First-principles data

compound & symmetry & method & result \\
\hline
Sc6Bi5Te & C2/m & r2SCAN+rVV10 & unscreened free-carrier plasma energy ħω_p 3.00 eV; lowest plasmon energy ħω_pl 15.59 eV; solar absorptance α$_s$ (opaque) 56 %; daylight transmission at 10 nm thickness 27 %; bandwidth of hyperbolic dispersion 0.00 eV; average interband ε₂ between 800 and 2500 nm 11 \\
Rb2Pu3O8(SeO3)2 & P-1 & r²SCAN & valence-band effective DOS at room temperature 3e+20 cm^-3; ΔE to next VB (same spin) 0.07 eV; depth of the opposite-spin valence-band top below the VBM 0.47 eV \\
KNaCoBr4 & P21/m & r2SCAN+U+rVV10 & abs(C$_Q$) for Na 1.03 MHz; max. NQR freq. (Na) 0.590 MHz; V$_{zz}$ at the Co nucleus 1.35 ×10²¹ V/m²; EFG asymmetry parameter η at the Co site 0.87; abs(C$_Q$) for Co 13.7 MHz; max. NQR freq. (Co) 2.69 MHz \\
tetragonal SrAgZn$_2$F$_8$ & I$\bar{4}$ & r²SCAN & 4d orbital population per Ag atom (occupied states) 9.3; centre of gravity of the occupied Ag 4d states with respect to the top of the valence band -1.82 eV; 3d orbital population per Zn atom (occupied states) 9.9; centre of gravity of the occupied Zn 3d states with respect to the top of the valence band -3.17 eV; 2p orbital population per F atom (occupied states) 5.7; centre of gravity of the occupied F 2p states with respect to the top of the valence band -2.47 eV \\
Sc2MoMn & P4mm & r²SCAN & abs(C$_Q$) for Mn 7.81 MHz; max. NQR freq. (Mn) 2.34 MHz \\
cubic Sr$_3$CaAu$_4$ & Im$\bar{3}$m & r²SCAN & incompressibility 46 GPa \\
orthorhombic Sc$_2$AlGe$_2$ & Immm & r²SCAN & incompressibility 95 GPa \\
tetragonal MgZr$_2$Mn & P4/mmm & r²SCAN & V/N 21 Å^3/atom \\
Sr2LaBiO6 & R-3 & r²SCAN & incompressibility 110 GPa \\
monoclinic Nb$_2$Pd$_8$In & C2/m & r²SCAN & real dielectric function ε$_1$(633 nm) 0.67; imaginary permittivity ε″ at 633 nm 26 \\
orthorhombic Fr$_4$RbBr$_5$ & Immm & r2SCAN+rVV10 & nearest-neighbour bond length d(Rb–Br) 3.46 Å; nearest-neighbour bond length d(Fr–Br) 3.63 Å \\
orthorhombic V$_{12}$CrSn$_3$ & Pmmm & r²SCAN & 5p orbital population per Sn atom (occupied states) 3.2; mean energy of the filled tin 5p states measured from the Fermi level -3.49 eV \\